DFT results

monoclinic NbS$_{4}$Te [#12] / r2SCAN+D3(BJ) / average distance between Nb and its 2 nearest neighbours 2.478 angstrom